the gas-phase protolysis MoH2Cp2 + HI → MoHCp2I + H2 was studied in PW6B95-D3(BJ)//ωB97X-D3(BJ) (remark: the same calculation in ωB97M-V missed its lab check on transition metals' reaction enthalpies), where its 298 K reaction enthalpy equals -83.1 kJ mol⁻¹.

the gas-phase ligand exchange Ru(C2H5)Cp(CO)2 + Al(CH3)2Cl → RuCpCl(CO)2 + Al(C2H5)(CH3)2 was studied in r²SCAN-D4//ωB97X-D3(BJ) (remark: not checked against measurements), where its 298 K reaction enthalpy equals 97.7 kJ mol⁻¹.

the gas-phase reaction Ir(EtCp)(CO)2 + H2 → IrH(CO)2 + EtCpH was studied in PBE0-D3(BJ) (remark: not checked against measurements), where its ΔH_298K for the reaction equals 206.2 kJ mol⁻¹ and its reaction entropy at 298 K and 1 bar equals 73 J/(mol K).

the gas-phase reaction CH3Cl → CH3 + Cl was studied in r²SCAN-D4//PBE0-D3(BJ), where its ΔH_298K of reaction equals 334.4 kJ mol⁻¹.

the gas-phase reaction Al(CH3)3 → Al(CH2)(CH3) + CH4 was studied in r²SCAN+rVV10//PBE0-D3(BJ) (remark: not checked against measurements), where its ΔH_298K of reaction equals 260.8 kJ mol⁻¹.

Within RPBE//PBE0-D3(BJ), the gas-phase reaction Cu(iPr-amd) → Cu(CH3) + CH3CH(CH3)NC(CH3)NCHCH3 (iPr-amd: N,N'-diisopropylacetamidinate) (remark: not checked against measurements) is found to have a ΔH_298K of reaction of 55.6 kJ mol⁻¹.

Within CCSD(T)//PBE0-D3(BJ), the gas-phase reaction Al(N(CH3)2)2(MeCp) → Al(N(CH3)2)(CH3N)(MeCp) + CH3 (remark: not checked against measurements) is found to have a ΔH_298K of reaction of 344.2 kJ mol⁻¹.

the gas-phase reaction Al(iPr-amd)Cl2 → Al(iPr-amd)Cl + Cl (iPr-amd: N,N'-diisopropylacetamidinate) was studied in ωB97M-V//PBE0-D3(BJ) (remark: not checked against measurements), where its ΔH_298K of reaction equals 535.4 kJ mol⁻¹.

Within r²SCAN+rVV10//PBE0-D3(BJ), the gas-phase reaction AlHBr2 → AlBr2 + H (remark: not checked against measurements) is found to have a ΔH_298K of reaction of 326.5 kJ mol⁻¹.

Within r²SCAN-D4//PBE0-D3(BJ), the gas-phase reaction AlMe3 + H2O → AlMe2(OH) + CH4 (remark: not checked against measurements) is found to have a ΔH_298K for the reaction of -148.4 kJ mol⁻¹.

Within ωB97M-V//ωB97X-D3(BJ), the gas-phase ligand exchange IrF6 + Al(CH3)3 → Ir(CH3)F5 + Al(CH3)2F (remark: not checked against measurements; strong spin-orbit coupling is left out) is found to have a 298 K reaction enthalpy of -205.9 kJ mol⁻¹, a Gibbs free energy of reaction at 100 °C and 1 bar of -223.6 kJ mol⁻¹, a Gibbs free energy of reaction at 200 °C and 1 bar of -227.9 kJ mol⁻¹, a Gibbs free energy of reaction at 300 °C and 1 bar of -232.2 kJ mol⁻¹ and a Gibbs free energy of reaction at 400 °C and 1 bar of -236.4 kJ mol⁻¹.

the vapor-phase oxidative addition (OA) step Ru(CO)4 + CH3OH → RuH(CH3O)(CO)4 was studied in r²SCAN-D4//ωB97X-D3(BJ) (remark: the same calculation in ωB97M-V missed its lab check on transition metals' reaction enthalpies), where its 298 K reaction enthalpy equals -38.1 kJ mol⁻¹.